r2SCAN run on Nb3Al in Pm-3n, free-standing (110) nanofilm (thickness 1.01 nm), 11-atomic-layer slab, Nb-terminated on both sides, unrelaxed spacing of 0.92 Å to the subsurface Al layer, T = 300 K, transport along [001], projected onto atomic spheres (remark: magnetic here, unlike the bulk, perhaps spuriously; functionals differ widely on its moments; another spin state competes) finished: layer-resolved ballistic conductance fraction (layer 7 from the top, Nb plane) = 12.3 %, layer-resolved ballistic conductance fraction (layer 8 from the top, Nb plane) = 10.1 %, layer-resolved ballistic conductance fraction (layer 9 from the top, Nb plane) = 11.8 %, layer-resolved ballistic conductance fraction (layer 10 from the top, Al plane) = 0.8 %, layer-resolved ballistic conductance fraction (layer 11 from the top, Nb plane) = 14.6 %
TASK run on F-decorated V_O near the interface of SiO2 on the polar faces of 4H-polytype SiC, depth 0.7 Å from interface 2 into amorphous SiO2, 4H-SiC C face (000-1) (remark: one site in one model; shallow levels aren't counted; its depth differs with its charge) finished: stable charge state at the VBM of 4H-SiC = 0.00 e, stable charge q for a Fermi energy at the 4H-SiC conduction-band edge = -1 e
HSE06 run on Si, Te–Te defect pair (Te_Si–Te_Si), energetically preferred configuration in each charge state finished: (+2/+1) charge transition level above the VBM at -1.5% hydrostatic volume change = 0.794 eV, (+2/+1) charge transition level above the VBM at +1.5% hydrostatic volume change = 0.826 eV, Ev-referenced +2/+1 charge-state transition energy at -2% biaxial strain in the (001) plane, most favourable orientation = 0.642 eV, Ev-referenced +2/+1 charge-state transition energy at +2% biaxial strain in the (001) plane, most favourable orientation = 0.612 eV, Fermi level above EV at which the stable charge state changes between +2 and +1, for the lowest-energy defect orientation at -1% strain under uniaxial stress along [110] = 0.732 eV, Fermi level above EV at which the stable charge state changes between +2 and +1, for the lowest-energy defect orientation at +1% strain under uniaxial stress along [110] = 0.783 eV
rev-vdW-DF2 run on SiH3CH3 on the Si-terminated tetragonal WSi2(112) surface at an initial W coverage of 18.5 atoms/nm², supercell area of 1.24 nm² (remark: this method missed its lab check on clean surfaces; an adsorbed state may be short-lived; it may split as it lands; the layer is metastable) finished: E_ads (negative if bound) = -2.83 eV
TASK on r2SCAN geometries run on heavily magnesium-doped 3C-SiC (F-43m) with 1.56% carbon-site substitution (7.6×10²⁰ cm⁻³), ordered neutral dopants, r2SCAN lattice parameters of the pristine host, site symmetry 3m, spin-orbit coupling neglected (remark: not checked against measurements; another form is close in energy, and other methods may prefer it) finished: ΔEV on doping (host-core aligned) = -0.073 eV, spectral weight retained by the valence band edge = 87 %, atom-projected weight of Mg at the valence band edge EV = 0.1 %, ΔE_CBM (doped minus undoped, host cores aligned) = 0.007 eV, unfolded weight at the conduction band edge Ec = 89 %, magnesium character of the conduction band edge = 1.8 %
ωB97M-V//ωB97X-D3(BJ) run on gaseous As(iPr)2, name: diisopropylarsenic (remark: not checked against measurements) finished: first adiabatic ionization energy = 7.13 eV
optB88-vdW//rev-vdW-DF2 run on MoO2(acac)2 on Mo(321) bearing 16.2 B per square nanometre, 1.67 nm² cell, acac: acetylacetonate (remark: the same calculation in rev-vdW-DF2 missed its lab check on clean surfaces; an adsorbed state may be short-lived; the clean surface was searched harder than the layer; it binds differently on the clean surface) finished: shift in adsorption energy vs. the clean surface (positive if weaker) = 2.63 eV
r2SCAN on HSE06 geometries run on theta-Al2O3, vacancy–N defect pair (V_Al–N_O), charge -2, spin 1, on the Al site with 4 O at a mean 1.77 Å and the O site with 3 Al at a mean 1.83 Å, about Cs symmetry, nucleus: O with 3 Al at 1.76 to 1.85 Å, 2.7 Å from the atom with the most spin, mean of 2 alike (remark: in a test radical the isotropic part was over 25% off the all-electron value) finished: isotropic hyperfine interaction with the oxygen-17 nucleus = -5.81 MHz, ¹⁷O dipolar hyperfine coupling T (A∥ = a_iso + 2T) = -2.40 MHz
DD-RSH-CAM run on rhombohedral BaTiO3, substitutional Mo on the Ti site (Mo_Ti) (remark: less sure for a partly filled d or f shell) finished: (2+/+) CTL above the VBM = 2.93 eV, (2+/+) CTL below the CBM = 2.26 eV
r2SCAN run on Cu2Al3 in P-3m1, free-standing 0.99 nm diameter [10-10] nanowire, 38 atoms per repeat, as Al22Cu16, 300 K, current along the wire (remark: not checked against measurements; magnetic here, unlike the bulk, perhaps spuriously; another spin state competes) finished: ballistic conductance at E − EF = -0.2 eV = 3.27 G₀, ballistic conductance at E − EF = -0.1 eV = 3.69 G₀, ballistic conductance at E − EF = +0.1 eV = 3.64 G₀, ballistic conductance at E − EF = +0.2 eV = 3.75 G₀
rev-vdW-DF2 run on bare AlN(10-10), ordered monolayer of the alcohol C10H5F17O (R-OH → RO* + H*, R = 1H,1H,2H,2H-perfluorodecyl, H* on a surface anion), 2.16 molecules per nm², 1 per cell (remark: this kind of calculation missed its lab check; such changes were mostly too negative) finished: WF shift vs. uncoated substrate (flat-band vacuum-level step) = -0.40 eV
r2SCAN+rVV10 run on F-terminated amorphous HfO2 (6.7 F nm⁻²), surface Hf atom (bonded to 4 O and 2 F, and to O of the adsorbate; 3.3 Å below the adsorbate-free surface's top heavy atom) beside intact adsorbed hexafluoroacetylacetone (enol), 0.84 nm⁻² coverage (remark: one small patch, and a learned potential made the glass; the surface is metastable, as it has a lower form; a bond of the surface opens) finished: smallest bonded Hf–O distance = 1.99 Å, longest Hf–O bond length = 2.15 Å, smallest bonded Hf–F distance = 2.10 Å, longest Hf–F bond length = 2.15 Å, length of the Hf-O bond to the adsorbed species = 2.67 Å
r2SCAN run on added Ru atom in a-SiN:H (H content 20 at.%), total charge 0, sample mean over the set of cells (remark: the glass is a bond-switching model) finished: Bader charge on the ruthenium (Ru) atom at the migration transition state = 0.20 e, net spin moment at the migration saddle point = 0.0 Bohr magnetons, strain energy of the amorphous host at the migration saddle point = 5.30 eV
RPBE-D3(0) on r2SCAN+rVV10 geometries run on one B guest atom on free-standing monolayer 1H-WSe2 with a top-and-bottom pair of V_Se (closest possible) (remark: barely checked against measurements) finished: E(host) + E(free atom) − E(host + atom) at the lowest-energy site = 5.34 eV, deepest-site energy referenced to an adatom on the defect-free sheet = -3.25 eV
r2SCAN+rVV10 run on α-cristobalite SiO2(101) with 4.9 single silanols per nm², band of the skeletal bend at Si bonded to two C, N and O (mixed with the Si-N stretch of N bonded to two C and Si; skeletal bend at N bonded to two C and Si; one mode per cell) at the reacting site after the step O-H* + SiMe3(NC4H8) → O-SiMe2(NC4H8)* + CH4, 1.6 nm² cell (remark: the product may have lower forms; less sure, as it couples to atoms that were held) finished: share of the assigned vibration in the band = 28 %
RPBE//rev-vdW-DF2 run on Al(CH3)2Cl* → Al(CH3)2* + Cl* on C-precovered, Al-terminated Al3Ta(110) (8.6 C/nm²), supercell area of 1.4 nm² (remark: the layer has a lower arrangement that the search missed; the surface itself rearranges; may include a further rebuilding of the surface; further bonds break past the saddle) finished: saddle-point energy with respect to the gaseous reactant = -1.71 eV
r2SCAN+rVV10 run on short-circuited Ru(0001)/Pca2_1-Hf0.5Zr0.5O2(111)/Ru(0001) heterostructure, 6 cation planes thick, ordered alloy, hcp Ru strained to fit the film, abrupt single-domain model, polarization counted from cubic fluorite, with Ge in place of all the outermost cations at its top interface, polarized toward the top interface (remark: the same calculation in HSE06 missed its lab check; the film became distorted at an interface) finished: n-type Schottky barrier with polarisation pointing away from the interface = 1.82 eV, electron barrier height for polarization directed toward the interface = 2.30 eV, hole Schottky barrier height with polarization pointing away from the interface = 2.75 eV, φBp at the interface where P points from the film into the electrode = 2.27 eV
PBE0-D3(BJ)//ωB97X-D3(BJ) run on the gas-phase protolysis Mo(CH2CHCH2)4 + CH3OH → Mo(CH2CHCH2)3(CH3O) + CH3CHCH2 (remark: the same calculation in ωB97M-V missed its lab check on transition metals' reaction enthalpies) finished: H(products) − H(reactants) at 298 K = -11.6 kJ mol⁻¹
r2SCAN+rVV10 run on perovskite-type CaTiO3 in which strontium replaces 1 of the calcium atoms and zirconium replaces 1 of the titanium atoms in 8 formula units, one special quasirandom structure, stress-free, space group P1 (remark: not checked against measurements) finished: average Zr bond length = 2.065 Å, minimum bond length around Zr = 2.061 Å, ECN of Zr = 6, maximum zirconium offset with respect to its site in the ideal structure = 0.02 Å, maximum oxygen offset with respect to its site in the ideal structure = 0.57 Å
r2SCAN with semicore states run on amorphous In-Ga-Zn-O (In:Ga:Zn = 1:3:2), O atom (bonded to 2 Ga and 1 Zn at 1.84 to 1.90 Å), pristine, quenched model 8 (remark: such values missed their lab check; a learned potential made the glass) finished: ¹⁷O quadrupolar coupling constant C_Q = 5.78 MHz
one-shot HSE06 on r2SCAN+rVV10 orbitals and geometries run on slab model of the tetragonal Hf0.5Zr0.5O2 (101) surface (P42/nmc, free-standing, 6 cation layers), indexed on a 3.6 × 3.6 × 5.2 Å cell, Hf and Zr in alternate planes, bare, 2 In for Hf and 1 O vacancy per 45 Å² cell, dopants in the second cation layer (remark: not checked against measurements; the doped film is only metastable; the k-mesh can miss a band edge) finished: ionization energy of the surface near the dopants = 6.91 eV, ionization energy at the surface far from the dopants = 7.89 eV, electron affinity (EA) at the face closest to the dopants = 1.95 eV, χ (surface far from the dopants) = 2.93 eV, calculated energy gap (counting any surface states) = 4.96 eV
HSE06 on r2SCAN geometries run on Ga2O3 (amorphous), H atom (of a hydroxyl; nearest O at 0.973 and 2.39 Å; its O has Ga at 1.90 Å (which has 5 O), Ga at 2.10 Å (6 O)) at interstitial H (charge +1; as a hydroxyl; nearest metals Ga at 2.3 Å, Ga at 2.6 Å, Ga at 2.7 Å, Ga at 2.7 Å and Ga at 2.9 Å) (remark: such values missed their lab check, which had only other elements; a learned potential made the glass) finished: ²H QCC (C_Q) = 0.277 MHz, asymmetry ηQ of the quadrupole coupling tensor = 0.07
LAK on r2SCAN geometries run on In2O3 (amorphous), O atom (bonded to 3 In at 2.05 to 2.15 Å), pristine, quenched model 6 (remark: such values missed their lab check; a learned potential made the glass) finished: ¹⁷O quadrupolar coupling constant C_Q = 4.58 MHz
LAK ΔSCF on r2SCAN geometries run on amorphous oxide of In and Zn in the atomic ratio 1:1, Zn atom (neighbours O at 1.91, 1.95 and 1.99 Å; H at 1.64 Å; nearest metal Zn at 2.62 Å; 1.64 Å from the defect) at interstitial H (charge -1; as H on metal; nearest metals Zn at 1.6 Å, Zn at 1.7 Å, In at 3.3 Å, Zn at 3.5 Å and In at 3.6 Å) (remark: not checked against measurements; a learned potential made the glass; usually not the lowest form at this charge; without the cell's charged background, about 0.2 eV higher per unit of positive charge) finished: ΔEB(Zn 2p) with respect to the pristine-film Zn average = -0.48 eV
r2SCAN run on BeO in P6_3mc, wurtzite-type, sheared along [2-1-10] on (0001) with the remaining stresses relaxed to zero finished: strain normal to the shear plane at 21% shear strain = 1.5 %, strain normal to the shear plane at 24.5% shear strain = 1.8 %, strain normal to the shear plane at 28% shear strain = 2.1 %, strain normal to the shear plane at 31.5% shear strain = 2.2 %, strain normal to the shear plane at 35% shear strain = 2.4 %, strain normal to the shear plane at 38.5% shear strain = 2.3 %
ωB97M-V/SMD//B3LYP-D4 run on the aqueous cleavage of the Ge-O bond of Ge(OH)F2-OSiH3 (a cluster model of SiGe's oxide) by HF2⁻, 3 further explicit waters, etchant at 1 mol/L, an alternative to the lowest path found, associative path (remark: this method missed its lab check; rough, as a constrained structure stands in for a saddle) finished: effective activation Gibbs energy at 25 °C (maximum rise above the lowest preceding minimum, reactants included) = 38.7 kJ mol⁻¹
PBEsol ΔSCF on r2SCAN+rVV10 geometries run on fluorinated bixbyite Y2O3(111) surface (3.1 bridging F/nm²), surface Y atom (bonded to 5 O, and to 2 O of the adsorbate; 1.4 Å below the adsorbate-free surface's top heavy atom) beside reacted acetylacetone (enol) (split into C5H7O2 (on Y) and H (on O)), 0.52 nm⁻² coverage (remark: its lab check passed, but had no case like this; other products may be lower; less sure for a transition metal in a compound) finished: ΔBE(Y 3d5/2) vs. the substrate peak = 0.46 eV
ωB97X-D3(BJ) run on Nb(NH2)2F3···NH3 precursor complex on the gas-phase protolysis pathway to Nb(NH2)3F2 + HF, multiplicity = 1 finished: entropy with respect to the infinitely separated reactants (298 K, 1 bar) = -140.7 J/(mol K), Hirshfeld group charge Q of the atoms originating from the first reactant = -0.22 e
r2SCAN run on monoclinic ZrO2 in P21/c, F on O's site next to Ti on Zr's site, in its lowest form at each charge (remark: not checked against measurements) finished: relaxation volume at charge +1, Fermi level at the top of the valence band = -6.0 Å3, V_rel (q = +1, EF = CBM) = -5.8 Å3, rate of change of the formation energy with equibiaxial tensile strain in (001), charge +1, Fermi level at the top of the valence band = 119 meV/%, rate of change of formation energy with axial tensile strain, stress applied along [100] only, charge +1, electron chemical potential at the valence band maximum = 54 meV/%
PBEsol on HSE06 geometries run on GaP, O–Cd defect pair (O_P–Cd_Ga), charge -1, spin 1/2, about C3v symmetry, nucleus: Ga with 4 P at 2.36 to 2.37 Å, 7.9 Å from the atom with the most spin, mean of 6 alike (remark: this charge is never the stable one; probably depends on the cell's size) finished: spin-up minus spin-down electron count in the atom's Voronoi cell = 0.006 electrons
ωB97M-V//ωB97X-D3(BJ) run on gaseous AsMe(NEtMe), name: (ethylmethylamido)(methyl)arsenic (remark: not checked against measurements) finished: first adiabatic ionization energy = 6.28 eV
LAK on r2SCAN geometries run on amorphous oxide of In and Ga in the atomic ratio 2:1, O atom (bonded to 2 In and 2 Ga at 1.95 to 2.32 Å), pristine, quenched model 7 (remark: such values missed their lab check; a learned potential made the glass) finished: ¹⁷O quadrupolar coupling constant C_Q = 2.91 MHz